Calculated properties

Crystal & Space group & Case & Method & Remark & Surface energy [J/m2] \\
\hline
trigonal Pd2TeSe6 & P-31m, no. 162 & (11-20) slab, 6.7-Å-thick slab & r2SCAN & - & 0.17 \\
Sr8Ag & I4/mmm & (001) surface, 6.6 Å film & PET-OMat-S (machine-learned potential) & - & 0.30 \\
RuAsSe & P21/c & (110) surface, 8.2 Å film & PET-OMat-S (machine-learned potential) & - & 1.14 \\
tetragonal V3Ru4Ni & I4/mmm, no. 139 & (100) slab, 6.3-Å-thick slab & PBEsol & - & 2.84 \\
monoclinic Pd4AgSn & C2/m, no. 12 & (100) slab, 12.6-Å-thick slab & r2SCAN+D3(BJ) & - & 1.94 \\
monoclinic Ga8Al3 & C2/m, no. 12 & (100) slab, 4.3-Å-thick slab & HSE06 & doubtful: it includes the strain energy of another functional's geometry & 0.68 \\
tetragonal NbRu3Co2Al4 & P4mm, no. 99 & (110) slab, 6.4-Å-thick slab & r2SCAN & doubtful: the cells may be in different spin or electronic states, so their differences needn't come from the stated change & 2.27 \\
tetragonal SrPdMnGe2 & I-4m2, no. 119 & (100) slab, 8.5-Å-thick slab & PET-OMat-S (machine-learned potential) & - & 1.00 \\
rhombohedral Sc4Rh2AuCu & R-3m, no. 166 & (10-10) slab, 5.3-Å-thick slab & PET-MAD-S 1.6 (machine-learned potential) & - & 1.58 \\
FeTi2O5 & Cmcm & (001) surface, 10.0 Å film & r2SCAN & - & 1.23 \\
RhCu5 & R32 & (10-10) surface, 7.6 Å film & r2SCAN+SOC & doubtful: it includes the strain energy of another functional's geometry & 1.93 \\
ThPt2 & I4/mmm & (001) surface, 21.5 Å film & PBEsol & - & 1.20 \\